{"compound": "CH3NHCCH2* → CH2CNHCH2* + H* on Rh(111)", "method": "RPBE//rev-vdW-DF2", "remark": "not checked against measurements", "reaction energy (each species adsorbed separately) [eV]": 0.09}
{"compound": "Si(110) bearing one H per top Si atom, following adsorption of 1.6 HF per nm²", "system": "surface area of 1.25 nm² per cell", "method": "RPBE//r2SCAN+rVV10", "remark": "a rebuilt layer, which a real surface needn't reach; r2SCAN+rVV10 missed its lab check on level shifts", "shift of the vacuum level from the unmodified surface (against the potential deep in the slab) [eV]": 0.36}
{"compound": "elementary step CH3CH2C(O)CCCHCHC* + * → CH3CH2C(C)O* + CCHCHC* on Mo(321)", "method": "rev-vdW-DF2", "remark": "not checked against measurements", "reaction energy (each species adsorbed separately) [eV]": -0.52}
{"compound": "elementary step Ta(C2H4)Br4* + * → TaBr4* + C2H4* on Al-terminated Al3Ta(110)", "method": "harmonic transition-state theory on r2SCAN+rVV10//rev-vdW-DF2", "remark": "the same calculation in rev-vdW-DF2 missed its lab check on barriers", "log10 of the forward rate constant in s⁻¹ (200 °C)": 6.8, "log10 of the forward rate constant in s⁻¹ (300 °C)": 8.0, "log10 of the forward rate constant in s⁻¹ (400 °C)": 8.8, "log10 of the backward rate constant in s⁻¹ (300 °C, per site at unit coverages)": 3.6}
{"compound": "amorphous In-Zn oxide (In:Zn = 1:3)", "system": "O atom (bonded to 4 Zn; 3.86 Å from the defect) at interstitial H (charge -1; as a hydroxyl; nearest metals Zn at 2.2 Å, In at 2.4 Å, Zn at 2.5 Å, In at 2.6 Å and Zn at 2.6 Å)", "method": "HSE06 on r2SCAN geometries", "remark": "such values missed their lab check; a learned potential made the glass; it may ionize in a larger cell; metals trap two of the electrons, and in HSE06 such forms are almost never as stable as charge +1; includes a lasting rearrangement of the glass", "quadrupole coupling C_Q of ¹⁷O [MHz]": 2.78}
{"compound": "non-crystalline HfO2 with 6.7 surface OH groups per square nanometer", "system": "reaction O-H* + Hf(OtBu)4 → O-Hf(OtBu)3* + tBuOH (Hf(OtBu)4 = tetrakis(tert-butoxo)hafnium) at a full inhibitor layer of acetic acid (bound by AcOH + OH* → C2H3O2* + H2O; 6.7 per nm²), less one molecule per cell,, in-plane cell area 1.19 nm², pressure of the gas 10 Pa", "method": "transition-state theory on rev-vdW-DF2//r2SCAN+rVV10", "remark": "not checked against measurements; a higher saddle may lie on the way; a surface atom is drawn up, over an unknown barrier; an unconfirmed saddle; crowded by its periodic images; one patch of a glass that a learned potential made; with estimated vibrations", "log10 of the net rate per site in s⁻¹, ignoring competing reactions (150 °C)": -11.5, "log10 of the net rate per site in s⁻¹, ignoring competing reactions (250 °C)": -10.3, "log10 of the net rate per site in s⁻¹, ignoring competing reactions (350 °C)": -9.5}
{"compound": "amorphous GaZnO_x (Ga/Zn = 1/2)", "system": "O atom (bonded to 1 Ga and 3 Zn; to 1 Ga and 2 Zn without the defect; 2.95 Å from the defect) at an O vacancy (charge +2; the missing O was bonded to 2 Ga and 2 Zn; nearest metals Ga at 2.1 Å, Zn at 2.4 Å, Zn at 2.8 Å, Ga at 3.0 Å and Zn at 3.4 Å)", "method": "HSE06 on r2SCAN geometries", "remark": "such values missed their lab check; a learned potential made the glass; includes a lasting rearrangement of the glass", "quadrupole coupling C_Q of ¹⁷O [MHz]": -3.25}
{"compound": "one Se atom on free-standing monolayer h-BN with a divacancy", "system": "at the transition state for permeation", "method": "r2SCAN+rVV10", "remark": "bonds of the sheet break open", "deformation energy of the sheet [eV]": 1.59, "net spin moment [μB]": 0.00}
{"compound": "β-silicon nitride", "system": "Fe_{Si}, charge -1, spin 5/2, about Cs symmetry, nucleus: N with 2 Si at 1.69 Å and 1 Fe at 1.90 Å, 1.9 Å from the atom with the most spin", "method": "DFT-HSE06", "isotropic ¹⁴N hyperfine coupling a [MHz]": 5.90, "axial ¹⁴N hyperfine coupling b (A∥ = a + 2b) [MHz]": -0.85, "quadrupole coupling eQVzz/h of ¹⁴N [MHz]": -1.42, "field-gradient asymmetry η": 0.77, "net spin on the atom (in its Voronoi cell) [electrons]": 0.170, "net s spin on the atom (in its PAW sphere) [electrons]": 0.011}
{"compound": "nickel disilicide", "space_group": "Fm-3m, #225", "system": "F substituting for Si in an off-center position", "method": "PBEsol + defect scattering theory", "remark": "not checked against measurements; the real crystal may never be dilute in its defects", "residual resistivity in the dilute limit [μΩ cm per at.%]": 31.4}
{"compound": "non-crystalline InGaZnO4 carrying 6.9 OH per nm² of surface", "system": "O atom (in AlClHO; bonded to H and Al, and to Zn of the surface) of the adsorbed product of the step O-AlCl2* + H2O → O-AlCl(OH)* + HCl (earlier: AlCl3 monomer binds at O-H and loses Cl as HCl), adsorbed at an areal density of 0.86/nm²", "method": "HSE06 ΔSCF on r2SCAN+rVV10 geometries", "remark": "its lab check passed, but had no case like this; one small patch, and a learned potential made the glass; the surface is metastable, as it has a lower form; the product may have lower forms", "core-level O 1s binding energy (from the vacuum level of the adsorbate-free surface, calibrated to one measured line) [eV]": 536.65, "core-level O 1s binding-energy shift (relative to the substrate's own line) [eV]": 2.12}
{"compound": "the Σ59 (7-13)[11-2] symmetric tilt grain boundary in rock-salt HfN", "method": "r2SCAN + Landauer transport", "remark": "this method missed its lab check on pure metals' clean boundaries; may not be converged", "specific resistance [fΩ m²]": 1.79, "mean electron reflection probability [%]": 66.8, "Landauer conductance per area [×10¹⁵ S/m²]": 0.3722}
{"compound": "otherwise clean Si0.5Ge0.5(001)-2×1, strained to the lattice of Si (−2.0%)", "system": "reaction SiCl2* → SiCl* + Cl* (decomposition of an adsorbed fragment; the group's Cl moves to a surface Ge atom that is bonded to its site) bridging neighbouring atoms of two dimers in one row (Si and Si), 2.36 nm² cell", "method": "transition-state theory on rev-vdW-DF2//r2SCAN+rVV10", "remark": "r2SCAN+rVV10 missed its lab check on barriers; one random arrangement of the alloy; the reference surface relaxed to a lower form", "log10 of the rate constant of crossing the barrier in s⁻¹ (400 °C)": 7.8, "log10 of the rate constant of crossing the barrier in s⁻¹ (600 °C)": 8.9, "log10 of the rate constant of crossing the barrier in s⁻¹ (800 °C)": 9.6, "log10 of the rate constant of crossing the barrier in s⁻¹ (1000 °C)": 10.1}
{"compound": "gaseous Sn(SiCl3)Cl2", "system": "name: dichloro(trichlorosilyl)tin", "method": "ωB97M-V//ωB97X-D3(BJ)", "remark": "not checked against measurements", "adiabatic ionization energy [eV]": 7.77}
{"compound": "wurtzite ZnO co-doped with Na (25% of cation sites) and Ga (25% of cation sites)", "system": "stress-free, single Zn24Na12Ga12O48 special quasirandom structure, collective polarization reversal through the hexagonal-BN-like intermediate", "method": "r2SCAN+rVV10", "volume per cation site (at the transition state) [Å³]": 23.36, "c/a ratio (at the transition state)": 1.270, "theoretical band gap (at the transition state) [eV]": 0.81}
{"compound": "the gas-phase reaction TaH3Cp2 → TaH3Cp + Cp", "method": "ωB97M(2)//PBE0-D3(BJ)", "remark": "not checked against measurements; far from the other functionals", "reaction enthalpy at 298 K [kJ/mol]": 500.1}
{"compound": "AlN (amorphous)", "system": "reaction Al-N + NH3 → Al-NH2 + H-N of one molecule with one Al-N bond, one typical site: 1.84 Å bond, attacked Al with 4 N neighbors, leaving N with 4 Al neighbors, angles to the bond 85°, 126° and 129°", "method": "transition-state theory on r2SCAN+rVV10", "remark": "not checked against measurements; a learned potential made the glass; other bonds change too; may be several orders of magnitude too high; the search is unsure in glasses with a metal; the attacked bond doesn't fully break; includes a lasting rearrangement of the glass; no tunnelling or back reaction", "log10 of the rate per bond in s⁻¹ (in equilibrium with the gas at 1 bar, 25 °C)": -45.7}
{"compound": "bare Cu(111)", "system": "reaction Hf(NMe2)4 → Hf(NMe2)3* + NMe2* (Hf(NMe2)4 = tetrakis(dimethylamido)hafnium) at a full inhibitor layer of thiophene (bound by thiophene → C4H3S* + ½ H2; 4.7 per nm²), less one molecule per cell,, 1.48 nm² cell, gas at 10 Pa", "method": "transition-state theory on r2SCAN+rVV10", "remark": "not checked against measurements; a surface atom is drawn up, over an unknown barrier; an unconfirmed saddle; the inhibitors move aside, over an unknown barrier; the product can fall back, so it assumes a further step that takes 1 s; with estimated vibrations", "log10 of the net rate per site in s⁻¹, ignoring competing reactions (150 °C)": -32.1, "log10 of the net rate per site in s⁻¹, ignoring competing reactions (250 °C)": -29.5, "log10 of the net rate per site in s⁻¹, ignoring competing reactions (350 °C)": -27.7}
{"compound": "bare Ru(0001) surface", "system": "reaction HfCp(NMe2)3 → C11H22HfN3* + H* (by C-H scission; HfCp(NMe2)3 = (cyclopentadienyl)tris(dimethylamido)hafnium) at a full inhibitor layer of HCOOH (bound by HCOOH → CHO2* + ½ H2; 7.6 per nm²), in-plane cell area 1.57 nm², pressure of the gas 10 Pa", "method": "transition-state theory on rev-vdW-DF2//r2SCAN+rVV10", "remark": "not checked against measurements; a product has no bond to the surface, and might desorb; an unconfirmed saddle; the inhibitors move aside, over an unknown barrier; with estimated vibrations", "log10 of the reverse rate constant in s⁻¹ (250 °C)": 12.8}
{"compound": "an isolated pair of neutral Ni and Hg atoms", "system": "lowest electronic state found, relative to the separate atoms", "method": "scalar-relativistic ωB97M-V", "remark": "not checked against measurements", "interaction energy (1.4 Å apart) [eV]": 31.22, "interaction energy (1.5 Å apart) [eV]": 20.13, "interaction energy (1.6 Å apart) [eV]": 12.92, "interaction energy (1.8 Å apart) [eV]": 5.204, "interaction energy (2 Å apart) [eV]": 1.712, "interaction energy (2.2 Å apart) [eV]": 0.295}
{"compound": "gas-phase reaction Ti(CH2SiMe3)Cl3 → TiCl3 + CH2SiMe3", "method": "PBE0-D3(BJ)", "bond dissociation enthalpy at 298 K [kJ/mol]": 228.6, "reaction entropy at 298 K and 1 bar [J/(mol K)]": 196}
{"compound": "*Al(CH3)BrCl → *Al(CH3)Cl + *Br on the Al/Sc-terminated Al3Sc(111) facet", "method": "harmonic transition-state theory on optB88-vdW//rev-vdW-DF2", "remark": "the same calculation in rev-vdW-DF2 missed its lab check on barriers", "log10 of the forward rate constant in s⁻¹ (200 °C)": 11.4, "log10 of the forward rate constant in s⁻¹ (300 °C)": 11.6, "log10 of the forward rate constant in s⁻¹ (400 °C)": 11.6, "log10 of the backward rate constant in s⁻¹ (300 °C, per site at unit coverages)": 9.8, "log10 of the reaction probability per collision from the gas (300 °C)": 0.0}
{"compound": "H-covered 4H-SiC(000-1) with bilayer steps, apart from the reacting sites", "system": "reaction SiH2Cl* + H* → SiH2* + HCl(g) (elimination from an adsorbed fragment; the group's Cl leaves with the other site's H, and its Si atom bonds to that site) at an atom of a step's edge and the lower terrace's nearest (Si-SiH2Cl and C-H), A = 2.62 nm² per surface cell", "method": "r2SCAN+rVV10", "remark": "not checked against measurements", "activation barrier [eV]": 3.02, "reverse barrier (from the adsorbed products) [eV]": 1.51}
{"compound": "insertion reaction IrCl3 + SiH2 → Ir(SiH2Cl)Cl2 in the gas phase", "method": "ωB97M-V//ωB97X-D3(BJ)", "remark": "this method missed its lab check on transition metals' reaction enthalpies; strong spin-orbit coupling is left out", "reaction enthalpy at 298 K [kJ/mol]": -409.1, "Gibbs energy of reaction at 100 °C and 1 bar [kJ/mol]": -353.0, "Gibbs energy of reaction at 200 °C and 1 bar [kJ/mol]": -337.4, "Gibbs energy of reaction at 300 °C and 1 bar [kJ/mol]": -321.7, "Gibbs energy of reaction at 400 °C and 1 bar [kJ/mol]": -306.2}
{"compound": "amorphous In-Ga-Zn-O (In:Ga:Zn = 5:1:6)", "system": "interstitial H (charge 0; as H on metal; nearest metals Zn at 1.8 Å, Zn at 1.8 Å, In at 2.1 Å, Zn at 2.9 Å and In at 3.5 Å)", "method": "HSE06 on r2SCAN geometries", "remark": "not checked against measurements; a learned potential made the glass; the structure isn't a minimum in HSE06; this form is never the stable one in HSE06", "standard deviation of the whole ESR pattern from In, Ga and H hyperfine splittings [mT]": 25.2, "standard deviation of the whole ESR pattern from In, Ga and H hyperfine splittings (without the nucleus that adds most) [mT]": 14.5, "participation ratio of the spin (as a share of a cell of about 160 atoms)": 0.051}
{"compound": "bare Co(0001)", "system": "surface Co atom (bonded to 9 Co, and to Mo of the adsorbate; 0.2 Å below the adsorbate-free surface's top heavy atom) beside the adsorbed product of the step MoCl4* → MoCl3* + Cl* (earlier: MoCl5 dissociates at its bond to Cl), coverage 1.19 per nm²", "method": "RPBE ΔSCF on r2SCAN+rVV10 geometries", "remark": "its lab check passed, but had no case like this; its calibration, in a metal, may not carry over; the product may have lower forms; about the mean of a spin-split line", "core-level Co 2p3/2 binding energy (from the Fermi level, calibrated to one measured line) [eV]": 778.58}
{"compound": "bimolecular gas-phase exchange WOCl4 + Al(C2H5)3 → WO(C2H5)Cl3 + Al(C2H5)2Cl", "method": "ωB97X-D3(BJ)", "W-C distance (new bond in the first product) [Å]": 2.14, "W-C Mayer bond order (new bond in the first product)": 0.97, "Hirshfeld charge on the W in the first product [e]": 0.69, "Al-Cl distance (new bond in the second product) [Å]": 2.11, "Al-Cl Mayer bond order (new bond in the second product)": 1.14, "Hirshfeld charge on the Al in the second product [e]": 0.56}
{"compound": "wurtzite AlN co-doped with Zn (16.7% of cation sites) and Ti (16.7% of cation sites)", "system": "(0001) layer biaxially strained by +1%, one Al32Zn8Ti8N48 quasirandom cell, no configurational averaging", "method": "HSE06 on r2SCAN+rVV10 geometries", "remark": "this method missed its lab check", "theoretical band gap (counting any defect levels) [eV]": 2.55}
{"compound": "O_i defect in amorphous In-Ga-Zn oxide, cation ratio In:Ga:Zn = 4:1:1", "system": "peroxide configuration when the defect charge is 0, one O coordinated to In at 2.15 and 2.37 Å, the other to In at 2.15, 2.28 and 2.38 Å", "method": "HISS", "remark": "a learned potential made the glass; not checked against measurements, and a related check on crystals missed; one site in one model", "transition level below conduction band (0/-2) [eV]": 0.76, "transition level above valence band (0/-2) [eV]": 2.34}
{"compound": "reaction cyclo[C(CHCH3)CHCHCHCH]* → cyclo[C(CH)CHCHCHCH]* + CH3* on Ni-terminated δ-Ni2Si(100) (axes b < a < c)", "method": "RPBE//rev-vdW-DF2", "remark": "not checked against measurements", "reaction energy (each species adsorbed separately) [eV]": 0.77}
{"compound": "the gas-phase dissociative electron attachment e⁻ + ZrCl3(OtBu) → ZrCl3 + OtBu⁻", "method": "r2SCAN-D4//ωB97X-D3(BJ)", "remark": "not checked against measurements", "thermochemical threshold energy at 0 K [eV]": 3.30}
{"compound": "alpha-Al2O3", "space_group": "R-3c", "system": "Mg on Al's site next to a vacancy of O, charge 0, spin 1/2, about C1 symmetry, nucleus: Mg with 5 O at 1.94 to 2.08 Å, part of the defect, 3.28 Å from the atom with the most spin", "method": "DD-PBE0 on HSE06 geometries", "quadrupole coupling eQVzz/h of ²⁵Mg [MHz]": 13.1, "net spin on the atom (in its Voronoi cell) [electrons]": 0.177}